DFT results

MS1 run on Ba2LiCu (P4/mmm) finished: volume = 36 Å³/atom
r2SCAN run on NiPtCo2Fe2 (P4/mmm) finished: volume = 12 Å³/atom